Simulation summary

[DD-PBE0 on HSE06 geometries] α-GaN, Cd replacing Ga complexed with As replacing N, charge 0, spin 1/2, about Cs symmetry, nucleus: Ga with 4 N at 1.91 to 1.97 Å, 3.31 Å from the atom with the most spin: quadrupole coupling eQVzz/h of ⁶⁹Ga = -10.5 MHz, net spin on the atom (in its Voronoi cell) = -0.001 electrons
[r2SCAN on HSE06 geometries] monoclinic Ga2O3, Li interstitial defect complexed with Ca replacing Ga, charge +1, spin 1/2, on the Ga site with 6 O at a mean 2.00 Å, about C1 symmetry, nucleus: Ga with 6 O at 1.94 to 2.07 Å, 4.39 Å from the atom with the most spin: quadrupole coupling eQVzz/h of ⁶⁹Ga = 10.9 MHz, net spin on the atom (in its Voronoi cell) = 0.000 electrons